At the r2SCAN+rVV10 level, H2O adsorbed on a full inhibitor layer of butylphosphonic acid (bound by BuPO3H2 → PC4H10O3* + ½ H2; 5.7 per nm²) on bare ruthenium(0001) (1.57 nm² of surface per supercell) (remark: this method missed its lab check on layers' densities and losses; includes a rearrangement of the surface) shows a molecular adsorption energy (negative if bound) of -0.61 eV. At the HSE06 on r2SCAN geometries (VASP) level, interstitial platinum at an intrinsic stacking fault on the (111) plane of elemental silicon (No. 227) (defect charge of 0) (remark: not checked against measurements) shows a segregation energy (on the lowest site in the fault, negative if bound) of -0.373 eV. According to r2SCAN with semicore states, a Ga atom (bonded to 5 O at 1.86 to 2.23 Å) in amorphous InGaZnO$_4$ with a low mass density of 5.53 g cm⁻³ (sample 2, generated by quenching, no defect introduced) (remark: such values missed their lab check; a learned potential made the glass; the sign means little, as η is near 1) has a quadrupole coupling C_Q of ⁷¹Ga of -15.9 MHz. According to r2SCAN+rVV10//rev-vdW-DF2, Ti(HN(CH3)2)Cp(NH) adsorbed on N/Ti-terminated TiN(100) (remark: the same calculation in rev-vdW-DF2 missed its lab check) has a formation energy (against Ti(s), CH4(g), NH3(g) and H2(g)) of 5.19 eV. At the optB88-vdW//rev-vdW-DF2 level, the reaction Rh(EtCp)(cod)(g) + 81/4 O2(g) → Rh(s) + 15 CO2(g) + 21/2 H2O(g) (cod: 1,5-cyclooctadiene) (remark: this method missed its lab check, putting depositions too far uphill) shows an electronic reaction energy of -83.50 eV, a reaction free energy with each gas at 1 bar (200 °C) of -85.81 eV, a reaction free energy with each gas at 1 bar (300 °C) of -86.39 eV and a reaction free energy with each gas at 1 bar (400 °C) of -86.97 eV. At the rev-vdW-DF2//r2SCAN+rVV10 level, the reaction O(surface) + 2 HBr(g) → 2 Br(surface) + H2O(g) on initially bare monoclinic HfO2(-111), after replacing 1.5 O per nm² by 2 Br each (1.31 nm² cell) (remark: not checked against measurements) shows a mean reaction energy (from zero up to this coverage) of -2.00 eV and a mean reaction energy (from 0.8 per nm² up to this coverage) of -1.90 eV. At the HSE06 ΔSCF on r2SCAN+rVV10 geometries level, an O atom (bonded to H and C; accepting an H bond from O, donating an H bond to O) of intact adsorbed acetylacetone (enol) on dehydrated amorphous SiO$_2$ with strained, exposed Si sites and 1.4 free OH/nm² (coverage 0.69 × 10¹⁴ cm⁻²) (remark: not checked against measurements; one small patch, and a learned potential made the glass; the surface is metastable, as it has a lower form; at best metastable, as a reacted form is lower) shows a core-level O 1s binding-energy shift (relative to O bonded to H and C in gaseous Hacac) of 0.92 eV. At the r2SCAN+rVV10 level, an F atom (bonded to Al and Ru of the surface; one of 2 alike) of reacted CF3 (split into CF (on Ru) and 2 × F (on Al and Ru)) on bare RuAl(110) surface (coverage 1.00 × 10¹⁴ cm⁻²) (remark: other products may be lower) shows a bond length F-Al (to the surface) of 1.77 Å, a bond length F-Ru (to the surface) of 2.38 Å and a height above the adsorbate-free surface's top heavy atom of 1.4 Å. At the PBE0-D3(BJ)//ωB97X-D3(BJ) level, the gas-phase dissociative electron attachment e⁻ + Al(NMe2)3 → Al(NMe2)2⁻ + NMe2 (remark: not checked against measurements) shows a thermochemical threshold energy at 0 K of 2.65 eV. At the r2SCAN+rVV10 level, an isolated Co adatom on Cu(100) whose top layer contains Sn at a fraction of 1/4 (remark: this method missed its lab check on metal adatoms; the added element's arrangement is assumed; one such structure, met by chance) shows an adsorption energy from the free atom, once it has entered or rearranged the surface of -3.846 eV. According to DFT (PBEsol), the fcc Rh(111) / 2 atomic planes of rock-salt TiN(001) / fcc Rh(111) junction (listed from the bottom up, matched at 16:11:16 surface cells, strained by up to 1.6%, each crystal's close-packed rows turned from the last one's by 4° then 4°, the two leads aligned) (remark: the same calculation in r2SCAN missed its lab check; an idealized interface) has a work of adhesion (between the TiN and the upper Rh) of 2.29 J/m². At the detailed balance with unit sticking on optB88-vdW//rev-vdW-DF2 level, SiCl2 adsorbed on Si-terminated NbSi2(10-12) (remark: the same calculation in rev-vdW-DF2 missed its lab check on binding energies) shows a log10 of the desorption rate constant in s⁻¹ (200 °C) of -4.0, a log10 of the desorption rate constant in s⁻¹ (300 °C) of -0.4 and a log10 of the desorption rate constant in s⁻¹ (400 °C) of 2.0. At the DFT (PBEsol) level, LiCu$_2$Sn (No. 194) (DFT-r2SCAN optimised crystal structure) shows a mean Fermi velocity of 9.90 ×10⁵ m/s. According to RPBE + transition-state theory with a kT/h prefactor, a Si dangling bond (three C back bonds) near the interface of SiO$_2$ with the polar faces of 4H-SiC (0.8 Å into the 4H-SiC from interface 1, the Si face, (0001), of 4H-SiC against SiO2, total charge 0, reaction: Si• + HF → Si-F + H) (remark: one path at one site in one model; the released atom ends up bonded, not free; more than one step, with one saddle converged; not checked against measurements) has a log10 of the zero-point-corrected forward rate per second (at 125 °C) of -2.2, a log10 of the zero-point-corrected forward rate per second (at 400 °C) of 4.2, a log10 of the zero-point-corrected reverse rate per second (at 125 °C) of -17.8 and a log10 of the zero-point-corrected reverse rate per second (at 400 °C) of -5.0. According to HSE06 hybrid DFT, Nb on W's site in free-standing monolayer WS2 (2H) under 2% biaxial tension (remark: a lower bound, as the guest's own compounds aren't counted; not checked against measurements) has a formation energy when neutral (W-rich, with Nb from bcc Nb) of -0.88 eV and a formation energy when neutral (S-rich, with Nb from bcc Nb) of -3.58 eV. At the r2SCAN+rVV10 level, Mo4 cluster on freestanding monolayer MoS$_2$ with one in 16 top S atoms missing (most stable cluster geometry obtained, surface reaction not included) (remark: this method missed its lab check; rests on an intact structure that is metastable against reacting with the surface) shows an energy per atom relative to the bulk metal of 2.37 eV and a binding energy per atom against free atoms (positive if bound) of 3.61 eV. At the CCSD(T)//ωB97X-D3(BJ) level, the gas-phase dissociative ionization e⁻ + 4-FC6H4NH2 → C6H5FN (SMILES [NH]c1ccc(F)cc1) + H⁺ + 2 e⁻ (parent molecule: 4-fluoroaniline) shows a thermochemical threshold energy at 0 K of 17.44 eV. At the PBE0-D3(BJ)//ωB97X-D3(BJ) level, the reactant complex of the gas-phase abstraction ScBr3 + H → ScBr2 + HBr (doublet) (remark: not checked against measurements) shows an enthalpy at 298 K relative to the separated reactants of -36.5 kJ/mol. According to RPBE ΔSCF on r2SCAN+rVV10 geometries, a surface Al atom (bonded to 8 Ni and 6 Al, and to N of the adsorbate; 2.0 Å below the adsorbate-free surface's top heavy atom) beside adsorbed atomic N on bare NiAl(110) surface (coverage 1.08 × 10¹⁴ cm⁻²) (remark: its lab check passed, but had no case like this; a bond of the surface opens) has a core-level Al 2p3/2 binding-energy shift (relative to the substrate's own line) of 0.40 eV. At the scalar-relativistic PBE0 level, an isolated pair of neutral B and Hf atoms (lowest electronic state found, head-on collision, by centre-of-mass energy) (remark: not checked against measurements) shows a distance of closest approach (at 1000 eV) of 0.4117 Å and a distance of closest approach (at 3000 eV) of 0.2685 Å. According to HSE06 (relaxed in HSE06), the N_O defect in a-In-Ga-Zn-O with a cation ratio of In:Ga:Zn = 2:1:2 (on O site, pre-defect bond distances to Zn/In/In = 1.98/2.08/2.09 Å) (remark: a learned potential made the glass; not checked against measurements, and a related check on crystals missed; one site in one model) has a transition level below conduction band (+1/0) of 0.92 eV, a transition level below conduction band (0/-1) of 0.56 eV, a transition level above valence band (+1/-1) of 1.52 eV, a transition level above valence band (+1/0) of 1.35 eV and a transition level above valence band (0/-1) of 1.70 eV. According to harmonic transition-state theory on rev-vdW-DF2, CHCCC* → CHC* + C2* on Mo(110) (remark: this method missed its lab check on barriers) has a log10 of the forward rate constant in s⁻¹ (200 °C) of 7.3, a log10 of the forward rate constant in s⁻¹ (300 °C) of 8.3, a log10 of the forward rate constant in s⁻¹ (400 °C) of 9.0 and a log10 of the backward rate constant in s⁻¹ (300 °C, per site at unit coverages) of 0.2. According to r2SCAN+rVV10 on rescaled rev-vdW-DF2 geometries, Ta substituting for one Ru atom at a depth of 2.2 Å in Ru/Si-terminated RuSi(110) (CsCl structure) (remark: the same calculation in rev-vdW-DF2 missed its lab check on pure metals) has a substitution energy (Ta taken from solid Ta, Ru returned to solid Ru) of 1.72 eV and a segregation energy (from the like site 4.2 Å deep, negative if this site is favored) of -0.59 eV. At the DD-r2SCAN level, the point defect Cr$_\text{Si}$ in beta-trisilicon tetranitride (No. 176) (net magnetization 1 μB (q = +1), 2 μB (q = 0)) shows a mass-weighted displacement ΔQ between the charge states (+1/0) of 0.80 amu^½ Å and a largest displacement of an atom between the charge states (+1/0) of 0.07 Å. According to r2SCAN ΔSCF on HSE06 geometries, an Al atom (bonded to 3 O at 1.75 to 1.77 Å and 1 F at 1.83 Å; bonded to the added F; 0.5 Å into the amorphous Al2O3 from the interface) at an O vacancy with added F (charge +1; 0.9 Å into the amorphous Al2O3 from the interface) in a stack of β-Ga$_2$O$_3$($\bar{2}$01) capped with amorphous Al$_2$O$_3$ (remark: atoms' shifts narrowly missed their lab check; one small model of the interface; the glass has partly ordered; the frozen core made Al's shifts 12% off in test molecules) has a core-level Al 2p binding-energy shift (relative to the mean line inside the amorphous Al2O3 without the defect) of 1.09 eV. At the r2SCAN meta-GGA level, oxygen vacancy in amorphous In–Ga–Zn–O (In:Ga:Zn = 1:3:6) (154-atom supercell, sample 1) (remark: a learned potential made the glass; not checked against measurements; the RPA puts such levels lower in energy) shows a transition level below conduction band (+2/0, between each charge's most stable site) of -0.07 eV. At the r2SCAN meta-GGA level, bcc W symmetric tilt Σ9 (114)/[1$\bar{1}$0] GB with P solute (one W atom replaced by solute per 0.85 nm² of GB, 1.3 Å from the boundary plane) (remark: this method missed its lab check) shows a segregation energy from a substitutional site in bulk W (negative if bound) of -1.57 eV. At the HSE06 hybrid DFT level, near-interfacial V_O in an amorphous ZrO$_2$/Al$_2$O$_3$ bilayer, both layers amorphous (at a depth of 1.1 Å in amorphous Al$_2$O$_3$ from interface 2, with 2 Al and 1 Zr nearest neighbors) (remark: one site in one model) shows a net spin moment (charge state 0) of 0.00 μB and a shortest distance across the vacancy, Al-Al (charge state 0) of 2.52 Å. According to HSE06 (partly with r2SCAN force constants) + T-matrix and Boltzmann transport, the point defect Mn$_\text{Mg}$ in magnesium monoxide (No. 225) (neutral defect with 5 unpaired electrons, concentration 1 × 10²⁰ cm⁻³) (remark: the same calculation in r2SCAN missed its lab check; leaves out scattering by the defect's spin or reorientation) has a reduction of the lattice thermal conductivity at 300 K of 15 % and an added thermal resistivity at 300 K of 3.2 m K/kW. At the B3LYP-D4/C-PCM with no outer waters level, [In(C$_3$H$_4$N$_2$)(H$_2$O)$_5$]3+ (solvent: water) (octahedral, singlet, ligand bound by 1 ring N, protonated at ring N; ligand, in any protonation state: pyrazole) (remark: a structure keeps a stray imaginary mode) shows a highest harmonic wavenumber of 3792 cm-1. At the r2SCAN with HSE06 band edges level, the point defect Y$_\text{Ta}$ in ferroelectric lithium metatantalate (No. 161) shows a zero phonon line (electron capture at charge +2) of 3.98 eV, a relaxation energy (electron capture at charge +2) of 3.38 eV, a mean phonon energy (electron capture at charge +2) of 46 meV, a lower bound on the Huang Rhys factor (electron capture at charge +2) of 72.7 and a classical barrier to nonradiative capture (electron capture at charge +2) of 0.03 eV. According to ωB97M-V//ωB97X-D3(BJ), the protolytic cleavage of a ligand from TiCl$_4$ by HN(CH$_3$)$_2$ yielding Ti(N(CH$_3$)$_2$)Cl$_3$ and HCl in the gas phase (remark: this method missed its lab check on transition metals' reaction enthalpies) has a reaction enthalpy at 298 K of 24.0 kJ/mol, a Gibbs energy of reaction at 100 °C and 1 bar of 25.5 kJ/mol, a Gibbs energy of reaction at 200 °C and 1 bar of 26.2 kJ/mol, a Gibbs energy of reaction at 300 °C and 1 bar of 26.8 kJ/mol and a Gibbs energy of reaction at 400 °C and 1 bar of 27.3 kJ/mol.